First-principles data

formula & system & theory & remark & shortest bond length C-N [Å] & longest bond length C-N [Å] & bond length C-C [Å] & height above the adsorbate-free surface's top heavy atom [Å] \\
\hline
α-cristobalite SiO2(101) with 4.9 single silanols per nm² & C atom (bonded to 2 N and C; one of 2 alike) of intact adsorbed bis(N,N'-diisopropylacetamidinato)magnesium, coverage 0.61 per nm² & r2SCAN+rVV10 & at best metastable, as a reacted form is lower & 1.31 & 1.36 & 1.51 & 2.6 \\